Calculated properties

| Crystal | Space group | Method | L* (CIELAB colour) | Redness (a*) | CIELAB b* | Chroma (C*ab) |
|---|---|---|---|---|---|---|
| La8SnSb3Te4 | R-3m, #166 | r2SCAN+rVV10 | 64 | -3 | 1 | 3 |
| Nb3MoRu2 | Cmmm, #65 | DFT-r2SCAN | 84 | -2 | 2 | 3 |
| YPt2Si2 | Fmmm, #69 | DFT-r2SCAN | 77 | -1 | 4 | 4 |
| Ba2CuZn3Sn4 | P-4m2, #115 | DFT-r2SCAN | 77 | -1 | -4 | 4 |
| Sr3Ge4Si2 | C2/m | DFT-r2SCAN | 69 | 2 | -7 | 7 |
| Y3PdO | Cmcm, #63 | DFT-r2SCAN | 78 | -2 | 19 | 20 |
| MoPt5Zn4 | P4/mmm | DFT-r2SCAN | 83 | 0.00 | 8 | 8 |
| Y2Au2Sn | P42/mnm, #136 | DFT-r2SCAN | 82 | 1 | 3 | 3 |
| Sr2Rh2Sn | C2/c | DFT-r2SCAN | 78 | 0.00 | 5 | 5 |
| BaAgZn3 | Fmm2, #42 | DFT-r2SCAN | 87 | -1 | 1 | 2 |
| PdPtAu | C2/m, #12 | DFT-r2SCAN | 86 | 1 | 5 | 5 |
| RhPtZnAl | F-43m, #216 | DFT-r2SCAN | 74 | 3 | 6 | 7 |
| Mg3Ir8B6 | Fmmm, #69 | DFT-r2SCAN | 74 | 3 | 2 | 3 |
| Ni3CuBe2 | P4/mmm, #123 | DFT-r2SCAN | 83 | 0.00 | 5 | 5 |
| C16H4AgCl4N8 | I41/a | r2SCAN+rVV10 | 47 | 6 | 29 | 29 |
| LaCu12Be | Fm-3c | DFT-r2SCAN | 83 | 3 | 4 | 5 |